wurtzite GaN alloyed with La at 16.7% of the cation sites, (0001) layer, -3% biaxial strain, one quasi-random Ga40La8N48 structure, lowest polarization-inversion path found with no constraint on the path, 48 formula units; HSE06 on r2SCAN+rVV10 geometries (remark: not checked against measurements); energy barrier to polarisation reversal, ΔE_b 70.1 meV per formula unit